Calculated properties

Calculations on Li2CuFeF6 (space group P1) with r²SCAN+U yield a maximum atomic magnetic moment μ_max of 3.48 μB, a saturation magnetisation μ_0M_s of 0.00 T and an energy of the lowest non-ferromagnetic order relative to the ferromagnetic state of -6 meV per magnetic atom. With HSE06, we obtain for ordered K0.75Na0.25H (space group R-3m) a calculated band-gap energy of 4.5 eV. With r²SCAN, we obtain for Ge3KNbO9 (space group P-6c2) a density ρ of 3.79 g/cm3, a formation energy with respect to competing phases of 16 meV atom⁻¹ and an atomisation energy per atom of 5.32 eV/atom. Calculations on FLaO2Pd (space group Pnma) with r²SCAN yield a cell volume per atom of 14 A^3/atom. Calculations on N4WZn3 (space group I-42m) with r²SCAN yield a high-frequency dielectric constant ε_∞ (r2SCAN) of 6.47. With r²SCAN, we obtain for HgPSe2S (space group P-1) a m*_DOS,e of 0.63 m_e, a lightest principal electron mass of 0.26 m_e, a maximum directional electron effective mass of 1.34 m_e, a splitting between the lowest and next conduction bands at the conduction band minimum of 0.56 eV, a DOS effective mass m_d* for holes of 1.50 m_e and a m_h* along the lightest direction of 0.26 m_e. Calculations on cubic K3Sb with r²SCAN+rVV10 yield a density ρ of 2.70 g/cm3, a formation energy with respect to competing phases of -65 meV atom⁻¹ and an atomisation energy per atom of 1.94 eV/atom. As measured, K3Sb (Fm-3m) has a density of 2.59 g/cm³ (cubic, X-ray density). With r²SCAN, we obtain for NaS6TaW2 (space group P-62m) (temperature: 300) a r2SCAN Boltzmann-transport lattice thermal conductivity κ_l along the best-conducting direction at 300 K of 19.14 W/(m·K), a minimum over directions of the r2SCAN lattice thermal conductivity (LTC) at 300 K of 0.79 W/(m·K), a κ_L,max/κ_L,min (r2SCAN, 300 K) of 24.1, a Tr(κ_L)/3 of the isotopically pure material at 300 K (BTE, r2SCAN functional) of 13.46 W/(m·K), an average frequency-normalised phonon broadening at 300 K at the r2SCAN level of 0.7 % and a ratio of coherence conductivity κ_c to total lattice thermal conductivity κ_L at 300 K (BTE with the r2SCAN functional) of 1 %. With r²SCAN+rVV10, we obtain for MgGaCl3 (space group R3c) a density ρ of 2.86 g/cm3, a formation energy with respect to competing phases of 106 meV atom⁻¹ and an atomisation energy per atom of 3.37 eV/atom. With vdW-DF-cx, we obtain for F5SbTl2 (space group P4mm) a calculated band-gap energy of 3.5 eV. With r²SCAN+rVV10, we obtain for NaGeI3 (space group R3c) a shear modulus of 5.8 GPa and a Young's modulus of 14.7 GPa. Calculations on BiCaI (space group P2_1/m) with optB88-vdW yield a ΔE_f of -1.1 eV/atom.